DFT results

Calculations on orthorhombic tin(II) sulfide [Pnma] (biaxial ε_∥ = +1.6%, (001) plane) with HSE06 hybrid DFT yield a theoretical band gap of 1.58 eV. Measurements on unstrained SnS (orthorhombic, Pnma) find a band gap of 1.08 eV.